- dissociation of adsorbed NHN into adsorbed N2 and H on Ir(111): harmonic transition-state theory on RPBE//rev-vdW-DF2 (remark: the saddle is mainly another motion than the bond's breaking) log10 of the forward rate constant in s⁻¹ at 200 °C 8.8, log10 of the forward rate constant in s⁻¹ at 300 °C 9.7, log10 of the forward rate constant in s⁻¹ at 400 °C 10.3, log10 of the backward rate constant in site⁻¹ s⁻¹ at 300 °C and unit coverages -2.8
- MFM capacitor at 0 V (ferroelectric: tetragonal P4mm PbTiO3 (001), both electrodes: Al (001)), 17 cation planes thick, ending in PbO, fcc Al strained to fit the film, abrupt single-domain model: LDA on r2SCAN+rVV10 geometries (remark: the same calculation in HSE06 missed its lab check; sensitive to the k-mesh; a band edge is near the Fermi level in r2SCAN+rVV10, so carriers may spill into the film) electron barrier height for polarization directed away from the interface 0.33 eV, conduction-band offset from the electrode Fermi level (P toward the interface) 0.00 eV, p-type SBH (polarization away from the interface) 1.30 eV, p-type Schottky barrier with polarisation pointing towards the interface 1.64 eV
- bulk LaF3 crystal (space group P-3c1), etch reaction LaF3(s) + 2 NMe3(g) → LaF3(NMe3)2(g): HSE06-D3(BJ)//r2SCAN+rVV10 (remark: only r2SCAN+rVV10 has a lab check's verdict) overall energy of reaction per atom etched 2.39 eV
- CO2 adsorbate on the Al/Ni-terminated NiAl(110) facet: rev-vdW-DF2 adsorption-induced change in zero-point energy -0.01 eV, Bader net charge Q_ads -1.46 e, adsorption-induced work function change at a coverage of one adsorbate per 0.94 nm² 0.37 eV, highest unscaled harmonic adsorbate frequency ω_max 1292 cm⁻¹
- α-cristobalite SiO2(101) with a surface Si-H density of 4.9 nm⁻², reaction SiMe3(NMe2) → SiMe3* + NMe2* (opening one of the surface's Si-O bonds; SiMe3(NMe2) = (dimethylamino)trimethylsilane), 1.63 nm² supercell: ωB97M-V//r2SCAN+rVV10 (remark: not checked against measurements) ΔE, separated reactants → adsorbed products 0.68 eV
- amorphous phase of In-Ga-Zn-O with 1:1:4 cation stoichiometry, Zn atom (with a share of the trapped electrons; neighbours O at 2.04, 2.11, 2.29 and 2.44 Å; nearest metal Ga at 2.44 Å; 5.19 Å from the defect) at an O vacancy holding one H (charge -1; as H on metal; the missing O was bonded to 2 Ga and 1 Zn; nearest metals Ga at 1.8 Å, Zn at 1.9 Å, Ga at 2.7 Å, Ga at 3.1 Å and Ga at 3.4 Å): HSE06 ΔSCF on r2SCAN geometries (remark: not checked against measurements; a learned potential made the glass; it may ionize in a larger cell; metals trap two of the electrons, and in HSE06 such forms are almost never as stable as charge +1; without the cell's charged background, about 0.2 eV higher per unit of positive charge) core-electron binding energy shift ΔCEBE of Zn 2p from the Zn mean in the defect-free film -0.42 eV
- N_O defect in a-In-Ga-Zn-O with a cation ratio of In:Ga:Zn = 1:4:1, original O-site coordination: Ga, Zn and In at 1.91, 1.92 and 2.44 Å, respectively: HISS (remark: a learned potential made the glass; not checked against measurements, and a related check on crystals missed; a single hole may be bound too weakly; one site in one model) defect correlation energy U_eff 0.13 eV
- the Al adatom on Al-terminated L10 TiAl(100), ideal cut, lowest-energy termination: PBEsol (remark: the same calculation in r2SCAN missed its lab check on pure metals' adatoms) E_m (∥ [010]) 0.08 eV, total activation energy of diffusion (E_form + E_mig) in the [010] direction, stoichiometric crystal at 300 °C 0.98 eV, energy barrier to migration at right angles to [010] 0.23 eV, total activation energy of diffusion (E_form + E_mig), direction perpendicular to [010], stoichiometric crystal at 300 °C 1.13 eV
- gas-phase dissociative electron attachment e⁻ + SiMeI → SiMe + I⁻: PBE0-D3(BJ)//ωB97X-D3(BJ) (remark: not checked against measurements) thermodynamic energy threshold E_thr at 0 K 0.14 eV
- monoclinic HfO2 (space group P21/c), N on O's site next to interstitial H, in its lowest form at each charge: r2SCAN (remark: not checked against measurements) Ω_rel at q = 0 0.9 Å^3, rate of change of formation energy with (001) in-plane biaxial tensile strain at charge 0 -87 meV/%, strain derivative of the defect formation energy under uniaxial tension along [100], charge state 0 -7 meV/%
- molybdenum disilicide (MoSi2) (space group I4/mmm, No. 139), C11b-type structure, fully relaxed shear deformation in the (013)[100] system: r2SCAN shear-induced dilatation at 20% shear strain 3.5 %, shear-induced dilatation at 21% shear strain 3.9 %, shear-induced dilatation at 21.9% shear strain 4.3 %, shear-induced dilatation at 22.8% shear strain 4.8 %, shear-induced dilatation at 24.5% shear strain 6.5 %
- adsorbate-free Si(001)-(2×1) strained biaxially by +3.0% in the surface plane, reaction BH3(g) → BH2* + H* (dissociative adsorption) at the two atoms of one dimer (bare Si and bare Si), 2.51 nm² surface cell: HSE06-D3(BJ)//r2SCAN+rVV10 (remark: not checked against measurements) reactant adsorption energy (negative if bound) -2.21 eV, reaction energy relative to the separated reactants -2.14 eV
- dipolar dissociation (DD) channel e⁻ + SiF2Cl2 → F⁻ + [SiFCl2]⁺ + e⁻ (gas phase): B2GP-PLYP-D3(BJ)//ωB97X-D3(BJ) (remark: not checked against measurements) thermodynamic energy threshold E_thr at 0 K 11.47 eV
- gas-phase dissociation NbEtCl4 → NbCl4 + C2H5: ωB97M-V//ωB97X-D3(BJ) (remark: not checked against measurements) energy required to break the bond at T = 0 K 1.47 eV
- NO on clean β-Ga2O3(010), undissociated, 0.73 molecules/nm²: HSE06-D3//r2SCAN+rVV10 (remark: not checked against measurements; the surface is metastable, as it has a lower form; a bond of the surface opens) binding energy to the surface (negative if bound) -0.76 eV
- gaseous Mg(NHMe)2: PBE0-D3(BJ) d(Mg-N), centre to ligand 1.890 Å, IAO atomic charge at the Mg centre 1.62 e, atoms-in-molecules (AIM) charge of the central Mg atom 1.69 e
- cubic boron nitride, oxygen incorporated on the nitrogen sublattice, defects of charge +1 at 1 × 10²⁰ cm⁻³, no scattering by free electrons or holes: r2SCAN + T-matrix and Boltzmann transport (remark: this method missed its lab check on dopants that give free carriers; the defect's scattering is probably a little low) lattice thermal conductivity κ_L at 200 K 1320 W m-1 K-1, lattice thermal conductivity κ_L at 400 K 474 W m-1 K-1, lattice thermal conductivity κ_L at 600 K 346 W m-1 K-1
- wurtzite GaN (space group P63mc), interstitial Co, charge +1, spin 1, about C3v symmetry, nucleus: N with 4 Ga at 1.96 to 2.00 Å, 2.41 Å from the atom with the most spin, mean of 3 alike: HSE06 l = 1 component of the spin population in the atom's PAW sphere 0.021 electrons
- greenockite (cadmium sulphide), cobalt incorporated on the cadmium sublattice, using elemental reference phases for the atomic chemical potentials: r2SCAN+rVV10 with HSE06 band edges (remark: not checked against measurements) defect formation energy at mid-gap 0.81 eV, thermodynamically stable charge state at E_F = E_VBM + E_g/2 0.00 e
- pristine copper (111) substrate, Mo atom (in Cl3MoO; bonded to O and 3 Cl, and to 3 Cu of the surface) of reacted MoOCl4 (split into Cl3MoO (on Cu) and Cl (on Cu)), surface concentration Γ = 1.14 nm⁻²: r2SCAN+rVV10 (remark: other products may be lower) d(Mo–O) 1.70 Å, length of the shortest molybdenum–chlorine bond 2.30 Å, longest Mo-Cl bond distance 2.53 Å, distance from Mo to the nearest surface Cu atom 2.49 Å, d_max(Mo–Cu) to the surface 3.23 Å, perpendicular height above the outermost heavy atom of the adsorbate-free substrate 2.2 Å
- zinc-blende SiGe (space group F-43m), interstitial Ga, an ordered alloy, in the lowest form on its migration path: HSE06 (remark: not checked against measurements) relaxation volume for q = +1, E_F at the VBM 18.2 Å^3, relaxation volume for q = +1, E_F at the CBM 15.4 Å^3
- AlN (amorphous), one H2 molecule, in one cell's bottleneck window, ringed by 3 aluminum and 3 nitrogen atoms, centered 1.78 Å from the nearest atom of the unperturbed matrix, closest approach 1.76 Å between hydrogen and aluminum: transition-state theory on r2SCAN+rVV10 (remark: not checked against measurements; a learned potential made the glass; for the intact gas, which may also react with the glass; uncertain by an order of magnitude or more; a real film may be far more permeable) cell-specific log10 permeability (mol/(m s Pa), dilute gas, T = 25 °C) -82.5, cell-specific log10 permeability (mol/(m s Pa), dilute gas, T = 200 °C) -57.1, cell-specific log10 permeability (mol/(m s Pa), dilute gas, T = 400 °C) -44.3
- Al(C2H5)3Cl* + RuCl(CO)3* → Al(C2H5)2Cl* + Ru(C2H5)Cl(CO)3* on RuAl(100) (Al termination): r2SCAN+rVV10//rev-vdW-DF2 (remark: the same calculation in rev-vdW-DF2 missed its lab check; a pose with a barely broken bond is lower; the barrier may be too low, as DFT didn't follow the whole path; the barrier may be far too high, as the path may not begin at the reactant's lowest pose; an earlier saddle may be higher) E_act vs. separately adsorbed reactants 2.52 eV
- gaseous Co(CO)2(NO)(NCMe), name: (acetonitrile)dicarbonyl(nitrosyl)cobalt: ωB97M-V//ωB97X-D3(BJ) (remark: spin-contaminated) Co 3d character of the orbital vacated on vertical ionization 77 %, C 2s character of the orbital vacated on vertical ionization 8 %, C 2p character of the orbital vacated on vertical ionization 6 %, O 2p character of the orbital vacated on vertical ionization 4 %, root-mean-square radius of the orbital emptied on vertical ionisation 1.2 Å